Calculated properties

| formula | system | method | remark | ²H quadrupole coupling constant C_Q [MHz] | η_Q |
|---|---|---|---|---|---|
| a-InGaZnO4 cooled at a rate of 3 × 10¹² K/s | H atom (of a hydroxyl; nearest O at 0.989 and 1.73 Å; its O has Ga at 1.87 Å (which has 4 O), Zn at 2.00 Å (4 O)) at interstitial H (charge +1; as a hydroxyl; nearest metals Ga at 2.3 Å, Zn at 2.4 Å, Zn at 2.5 Å, Ga at 2.6 Å and Zn at 3.2 Å) | HSE06 on r2SCAN geometries | such values missed their lab check, which had only other elements; a learned potential made the glass | 0.220 | 0.09 |
| amorphous mixed oxide of indium, gallium and zinc in the atomic proportions 1:2:1 | H atom (of a hydroxyl; nearest O at 0.966 and 2.46 Å; its O has Ga at 1.88 Å (which has 4 O), Ga at 2.04 Å (5 O)) at interstitial H (charge -1; as a hydroxyl; nearest metals Ga at 2.5 Å, Ga at 2.6 Å, Ga at 2.9 Å, Ga at 3.0 Å and Zn at 3.2 Å) | HSE06 on r2SCAN geometries | such values missed their lab check, which had only other elements; a learned potential made the glass; metals trap two of the electrons, and in HSE06 such forms are almost never as stable as charge +1 | 0.297 | 0.08 |
| amorphous In-Ga-Zn oxide (In:Ga:Zn = 1:1:2) | H atom (of a hydroxyl; nearest O at 0.981 and 1.95 Å; its O has Ga at 1.88 Å (which has 4 O), Zn at 2.04 Å (4 O)) at interstitial H (charge +1; as a hydroxyl; nearest metals Ga at 2.3 Å, Zn at 2.4 Å, Ga at 2.7 Å, Zn at 2.9 Å and Ga at 3.6 Å) | HSE06 on r2SCAN geometries | such values missed their lab check, which had only other elements; a learned potential made the glass | 0.248 | 0.13 |
| amorphous In-Ga-O with In:Ga = 2:1 | H atom (neighbours In at 1.86 Å (which has 5 O), In at 2.13 Å (5 O); nearest O at 2.65 and 2.73 Å) at an O vacancy holding two H (charge 0; as two H on metals; the missing O was bonded to 4 In; nearest metals In at 2.1 Å, In at 2.2 Å, In at 2.6 Å, In at 2.6 Å and In at 3.5 Å) | LAK on r2SCAN geometries | such values missed their lab check, which had only other elements; a learned potential made the glass | 0.037 | 0.62 |